First-principles data

Q: What does r²SCAN, against HSE06's band edges give for the point defect P_{S} in BeAgNaSiS4 in Pc?
A: The defect donor level below the conduction band edge is 3.48 eV, the ionization energy of the deepest defect level, measured from the nearer band edge is 1.55 eV, the EA − EV is 1.55 eV, the classical capture barrier is 2.53 eV and the photon energy at the acceptor emission maximum is 2.06 eV.

Task: estimate the r²SCAN+rVV10, against HSE06's band edges result for the point defect H_{i} in MoAs2Te2 in P3m1.
Answer: defect donor level below the conduction band edge 0.25 eV, EA − EV 0.73 eV, ionization energy of the deepest defect level, measured from the nearer band edge 0.25 eV and formation energy of H_i⁺ at the VBM 0.82 eV